| compound | symmetry | case | method | result |
|---|---|---|---|---|
| FePt3Zn2 | P4/mmm | - | PBEsol+SOC | density of states within about 0.2 eV of the Fermi energy 0.656 states/eV per atom; highest spin moment of any atom 3.097 Bohr magnetons; maximum absolute site-resolved orbital moment m_orb 0.053 Bohr magnetons |
| Zr2Si | I4/mcm | +2.4% uniaxial strain along [110], other dimensions held | v2-sregTM | density of states within about 0.2 eV of the Fermi energy 0.498 states/eV per atom |
| gamma-Cu3Sn | Fm-3m | - | GGA-PBEsol | density of states within about 0.2 eV of the Fermi energy 0.211 states/eV per atom; Fermi-surface average of vF 12.40 10⁵ m/s |
| YNiCuZn | R3m | uniaxial [11-20] strain of +1% | GGA-PBEsol | density of states within about 0.2 eV of the Fermi energy 0.559 states/eV per atom; Fermi-surface average of vF 5.161 10⁵ m/s; E_strained − E_unstrained 0.618 meV per atom; uniaxial stress (tension positive) 1.200 GPa |